Within HSE06 hybrid DFT, the complex formed by a S-for-O substitution and a Zn-for-Ga substitution in beta-Ga2O3 (lowest formation energy configuration for each q) (remark: not checked against measurements) is found to have a shift of the defect formation energy on -1.5% hydrostatic volume change, q = +1, Fermi level pinned at the valence band maximum of 214 meV, a shift of the defect formation energy on +1.5% hydrostatic volume change, q = +1, Fermi level pinned at the valence band maximum of -215 meV, a ΔE_form (-2% biaxial strain, (001) plane, q = +1, E_F at VBM) of 276 meV, a ΔE_form (+2% biaxial strain, (001) plane, q = +1, E_F at VBM) of -187 meV, a formation energy relative to the unstrained crystal at -1% strain under [100] uniaxial stress, charge +1, Fermi energy at the valence band edge of -17 meV and a formation energy relative to the unstrained crystal at +1% strain under [100] uniaxial stress, charge +1, Fermi energy at the valence band edge of 19 meV.
Within HSE06 hybrid DFT, the complex formed by an O-for-N substitution and a Ti-for-Al substitution in wurtzite AlN (lowest formation energy configuration for each q) (remark: not checked against measurements) is found to have a shift of the defect formation energy on -1.5% hydrostatic volume change, q = +1, Fermi level pinned at the valence band maximum of 70 meV, a shift of the defect formation energy on +1.5% hydrostatic volume change, q = +1, Fermi level pinned at the valence band maximum of -68 meV, a ΔE_form (-2% biaxial strain, (001) plane, q = +1, E_F at VBM) of 94 meV, a ΔE_form (+2% biaxial strain, (001) plane, q = +1, E_F at VBM) of -101 meV, an E_form(ε = -1%) − E_form(ε = 0), uniaxial σ ∥ [100], q = +1, E_F = E_V, lowest-energy orientation of 3 meV and an E_form(ε = +1%) − E_form(ε = 0), uniaxial σ ∥ [100], q = +1, E_F = E_V, lowest-energy orientation of -21 meV.
Within HSE06 hybrid DFT, the complex formed by a F-for-O substitution and a S-for-O substitution in low quartz (SiO2) (lowest formation energy configuration for each q) (remark: not checked against measurements) is found to have a shift of the defect formation energy on -1.5% hydrostatic volume change, q = -1, Fermi level pinned at the valence band maximum of 51 meV, a shift of the defect formation energy on +1.5% hydrostatic volume change, q = -1, Fermi level pinned at the valence band maximum of -43 meV, a ΔE_form (-2% biaxial strain, (001) plane, q = -1, E_F at VBM) of 170 meV, a ΔE_form (+2% biaxial strain, (001) plane, q = -1, E_F at VBM) of -102 meV, an E_form(ε = -1%) − E_form(ε = 0), uniaxial σ ∥ [100], q = -1, E_F = E_V, lowest-energy orientation of 24 meV and an E_form(ε = +1%) − E_form(ε = 0), uniaxial σ ∥ [100], q = -1, E_F = E_V, lowest-energy orientation of -61 meV.
B on Ga's site next to interstitial Be in wurtzite GaN in P63mc (in its lowest form at each charge) was studied in HSE06 hybrid DFT (remark: not checked against measurements), where its shift of the defect formation energy on -1.5% hydrostatic volume change, q = +2, Fermi level pinned at the valence band maximum equals -38 meV, its shift of the defect formation energy on +1.5% hydrostatic volume change, q = +2, Fermi level pinned at the valence band maximum equals 32 meV, its ΔE_form (-2% biaxial strain, (001) plane, q = +2, E_F at VBM) equals 105 meV, its ΔE_form (+2% biaxial strain, (001) plane, q = +2, E_F at VBM) equals 141 meV, its E_form(ε = -1%) − E_form(ε = 0), uniaxial σ ∥ [100], q = +2, E_F = E_V, lowest-energy orientation equals 38 meV and its E_form(ε = +1%) − E_form(ε = 0), uniaxial σ ∥ [100], q = +2, E_F = E_V, lowest-energy orientation equals 22 meV.